First-principles data

Task: estimate the rev-vdW-DF2 result for the reaction CH* → C* + H* on Al/Sc-terminated Al3Sc(111) precovered with 14.6 N per nm² (1.16 nm² cell) (remark: this method missed its lab check on clean surfaces' barriers; the surface itself rearranges; the layer rearranges into a higher form than its reference, and a lower one may exist; the layer rearranges into a lower form than its reference; the layer has a lower arrangement that the search missed; the barrier may be too high, as the path starts above the reactants' lowest state; counts from the reactant's rearranged layer; may include a further rebuilding of the surface).
Answer: reverse barrier referenced to the products adsorbed separately 2.85 eV

Task: estimate the RPBE//rev-vdW-DF2 result for the step H₂* + O* → OH* + H* on Mo(110) with a preadsorbed O coverage of 10.7 nm⁻² (1.12 nm² cell) (remark: the layer rearranges into a lower form than its reference; the layer has a lower arrangement that the search missed; the layer rearranges into a higher form than its reference, and a lower one may exist).
Answer: reverse barrier referenced to the products adsorbed separately 1.60 eV

Q: What does rev-vdW-DF2 give for the reaction H2* → 2 H* on Ru(0001) precovered with 1.3 cymene per nm² (1.59 nm² cell, cymene: p-cymene) (remark: this method missed its lab check on clean surfaces' barriers; the top lies below the separated reactants or products)?
A: The reverse barrier referenced to the products adsorbed separately is 0.79 eV and the transition-state energy referenced to the vapor-phase reactant is -0.46 eV.

Q: What does rev-vdW-DF2 give for the reaction BH3* + Cl* → BH2* + HCl* on Rh(111) precovered with 4.0 Cl per nm² (1.01 nm² cell) (remark: this method missed its lab check on clean surfaces' barriers; an adsorbed state may be short-lived; only an estimate, as no saddle converged)?
A: The reverse barrier referenced to the products adsorbed separately is 0.00 eV.

Task: estimate the r2SCAN+rVV10//rev-vdW-DF2 result for O₂* → 2 O* on acac-precovered Ir(111) (1.9 acac/nm²) (1.61 nm² cell, acac: acetylacetonate) (remark: the same calculation in rev-vdW-DF2 missed its lab check on clean surfaces' barriers; the barrier may be too high, as the path starts above the reactants' lowest state).
Answer: reverse barrier referenced to the products adsorbed separately 2.70 eV

Q: What does RPBE//rev-vdW-DF2 give for the decomposition of SiHCl₃* to SiCl₃* + H* over silicon-terminated tetragonal MoSi₂(112) with preadsorbed fluorine (16.9 atoms/nm²) (1.24 nm² cell) (remark: the surface itself rearranges; the layer rearranges into a higher form than its reference, and a lower one may exist; may include a further rebuilding of the surface; further bonds break past the saddle)?
A: The reverse barrier referenced to the products adsorbed separately is 2.40 eV, the transition-state energy referenced to the vapor-phase reactant is 4.36 eV and the transition-state destabilisation relative to the clean surface, both energies referenced to the gas (positive = less stable) is 3.46 eV.

Task: estimate the rev-vdW-DF2 result for the reaction Co(cyclo[CCHCHCHCH])* → Co* + cyclo[CCHCHCHCH]* on Co/Si-terminated CoSi(100) precovered with 15.4 Si per nm² (1.17 nm² cell) (remark: this method missed its lab check on clean surfaces' barriers; the surface itself rearranges; the layer rearranges into a higher form than its reference, and a lower one may exist; the barrier may be too high, as the path starts above the reactants' lowest state; the saddle has no imaginary mode on a rigid slab).
Answer: reverse barrier referenced to the products adsorbed separately 2.34 eV

Task: estimate the RPBE//rev-vdW-DF2 result for the reaction SiH4* → SiH3* + H* on Si-terminated C54-TiSi2(111) precovered with 7.3 Cl per nm² (1.36 nm² cell) (remark: the surface itself rearranges; the layer rearranges into a lower form than its reference; an adsorbed state may be short-lived; the layer has a lower arrangement that the search missed; counts from the reactant's rearranged layer; the top may be too high, as its layer is in a higher form than the reactant's; may include a further rebuilding of the surface).
Answer: reverse barrier referenced to the products adsorbed separately 1.49 eV

Task: estimate the r2SCAN+rVV10//rev-vdW-DF2 result for the reaction CuCl* → Cu* + Cl* on Al-terminated θ-CuAl2(001) precovered with 6.8 CH3 per nm² (1.46 nm² cell) (remark: the same calculation in rev-vdW-DF2 missed its lab check on clean surfaces' barriers; the surface itself rearranges; the layer rearranges into a higher form than its reference, and a lower one may exist; an adsorbed atom has sunk below the surface; the saddle has no imaginary mode on a rigid slab).
Answer: reverse barrier referenced to the products adsorbed separately 1.04 eV

Q: What does RPBE//rev-vdW-DF2 give for CHC(CH)N* → CHCCH* + N* on Si-terminated CoSi₂(111) with 16.1 Si/nm² preadsorbed (1.12 nm² cell) (remark: the surface itself rearranges; the products may have a lower form, or attract)?
A: The reverse barrier referenced to the products adsorbed separately is 1.25 eV.